## CsCdCoH6 (space group P312, no. 149), at p = 12 GPa
PBEsol results
remark: doubtful
harmonic mean of the directional hole effective masses: 7.641 m₀

## MnTiBr6 (space group R-3, no. 148)
SCAN results
remark: doubtful
harmonic mean of the directional hole effective masses: 0.920 m₀